Simulation summary

Task: estimate the PET-MAD-S 1.6 (machine-learned potential) result for YAgSSe (space group Cmm2, #35) (remark: without LO-TO splitting).
Answer: highest-frequency Γ mode without LO–TO splitting 301 cm^-1